Calculated properties

r²SCAN+rVV10 run on MgPdO3 (R-3) finished: modulus of rigidity = 81 GPa, E-modulus = 211 GPa
r²SCAN+U run on Sr2ZnO3 (Immm) finished: modulus of rigidity = 52 GPa, E-modulus = 133 GPa
r²SCAN run on GdIn3Ga8ClF35 (P1) finished: modulus of rigidity = 32 GPa, E-modulus = 70 GPa
r²SCAN run on HfW7 (C2/m) finished: modulus of rigidity = 126 GPa, E-modulus = 329 GPa